DFT (PBEsol) run on In₆AlSb₇ (space group I4̄m2), neutral Sb vacancy (VSb) (site 1 of 4), 28-atom cell, from the pure elements finished: formation enthalpy = 1.85 eV
DFT (PBEsol) run on Co₄PtNi₃ (space group Pmma), neutral Pt-on-Co antisite defect (PtCo) (site 1 of 2), 32-atom cell, from the pure elements finished: formation enthalpy = 0.09 eV
PET-OMat-S+D3(BJ) (machine-learned potential) run on HfPtS₄ (space group P3̄m1), neutral S-on-Pt antisite defect (SPt), 24-atom cell, from the pure elements finished: formation enthalpy = 2.40 eV
r2SCAN meta-GGA run on Cs2NaVO4 (space group P21/m), neutral Cs-on-Na antisite, 32-atom cell, from the pure elements finished: formation enthalpy = 0.96 eV
HSE06 hybrid DFT run on SrCaAuSi3 (space group Fmmm), neutral Sr-on-Ca antisite, 24-atom cell, from the pure elements (remark: doubtful: it includes the strain energy of another functional's geometry) finished: formation enthalpy = 0.01 eV
DFT (PBEsol) run on InAl3PSb3 (space group Pmm2), neutral Sb vacancy (site 3 of 3), 32-atom cell, from the pure elements finished: formation enthalpy = 3.27 eV
rev-vdW-DF2 run on TaSn₃S₇Se (space group P3m1), neutral Se-on-Sn antisite defect (SeSn) (site 3 of 3), 36-atom cell, from the pure elements (remark: doubtful: it includes the strain energy of another functional's geometry) finished: formation enthalpy = 1.59 eV
r2SCAN meta-GGA run on Ti3CAsN (space group P-3m1), neutral N-on-As antisite, 48-atom cell, from the pure elements finished: formation enthalpy = 0.32 eV
HSE06 hybrid DFT run on TiNi₅Si (space group P4/mmm), neutral Ni-on-Ti antisite defect (NiTi), 28-atom cell, from the pure elements (remark: doubtful: it includes the strain energy of another functional's geometry) finished: formation enthalpy = 1.86 eV
SevenNet-l3i5 (machine-learned potential) run on ZrGaAl (space group Pnma), neutral Zr interstitial, 24-atom cell, from the pure elements finished: formation enthalpy = 4.20 eV
DFT (PBEsol) run on Fe₅Co₅PtNi (space group Imm2), neutral Co vacancy (VCo) (site 2 of 5), 24-atom cell, from the pure elements finished: formation enthalpy = 1.39 eV
HSE06 hybrid DFT run on SrAg₈Ga₄ (space group C2/m), neutral Ga vacancy (VGa), 26-atom cell, from the pure elements (remark: doubtful: it includes the strain energy of another functional's geometry) finished: formation enthalpy = 0.83 eV
TM run on Mg₆InGa₅ (space group C2/m), neutral Ga interstitial (Gaᵢ), 24-atom cell, from the pure elements (remark: doubtful: it includes the strain energy of another functional's geometry) finished: formation enthalpy = 0.80 eV
r²SCAN+D3(BJ)+SOC run on Ta4WRu3 (space group I4/mmm), neutral Ta vacancy, 32-atom cell, from the pure elements (remark: doubtful: it includes the strain energy of another functional's geometry) finished: formation enthalpy = 2.27 eV
MACE-MPA-0 (machine-learned potential) run on HfSnO₄ (space group P4̄2₁m), neutral O vacancy (VO) (next to 1 Hf and 2 Sn), 24-atom cell, from the pure elements finished: formation enthalpy = 4.59 eV
r²SCAN+rVV10 run on La2Ni2Ga (space group Cmmm), neutral Ni vacancy, 30-atom cell, from the pure elements finished: formation enthalpy = 0.52 eV
r²SCAN+rVV10+SOC run on PdNi₃In₆ (space group P3m1), neutral In vacancy (VIn) (site 4 of 6), 30-atom cell, from the pure elements (remark: doubtful) finished: formation enthalpy = 1.66 eV
r2SCAN meta-GGA run on Ba₂SiS₄ (space group P2₁/m), neutral Li in an interstitial position (Liᵢ), 28-atom cell, from the pure elements finished: formation enthalpy = 0.85 eV
DFT (PBEsol) run on Y3Sc4AlN8 (space group P2), neutral N vacancy (next to 1 Al, 2 Sc and 3 Y), 32-atom cell, from the pure elements (remark: doubtful) finished: formation enthalpy = 3.13 eV
WC run on LaAgGeTe3 (space group P21/m), neutral Te-on-Ge antisite, 24-atom cell, from the pure elements (remark: doubtful: it includes the strain energy of another functional's geometry) finished: formation enthalpy = 1.36 eV
DFT (PBEsol) run on CdZn₅SSe₅ (space group Cm), neutral Zn interstitial (Znᵢ), 36-atom cell, from the pure elements finished: formation enthalpy = 2.18 eV
DFT (PBEsol) run on CaIn6Ga (space group P4/mmm), neutral Ca-on-Ga antisite, 32-atom cell, from the pure elements finished: formation enthalpy = -1.40 eV
HSE06 hybrid DFT run on Zr2PbO2 (space group I4/mmm), neutral B interstitial, 25-atom cell, from the pure elements (remark: doubtful: it includes the strain energy of another functional's geometry) finished: formation enthalpy = 0.60 eV
SevenNet-0 (machine-learned potential) run on Rb₃AlF₆ (space group I4/m), neutral Rb vacancy (VRb) (8-fold site), 30-atom cell, from the pure elements finished: formation enthalpy = 4.45 eV